Computed values

According to DD-PBE0 on HSE06 geometries, a Nb–Sc defect pair (Nb(Hf)–Sc(Hf)) in baddeleyite-type HfO2 (charge -1, spin 1/2, about C1 symmetry, nucleus: O with 1 Nb at 2.04 Å and 2 Hf at 2.04 to 2.14 Å, 2.04 Å from the atom with the most spin) has an isotropic part of the ¹⁷O hyperfine tensor of 2.30 MHz, an anisotropic ¹⁷O hyperfine coupling constant b (A∥ = a + 2b) of -3.68 MHz, a ¹⁷O quadrupolar coupling constant CQ of -1.46 MHz and a Voronoi atomic spin population ρ of 0.030 electrons.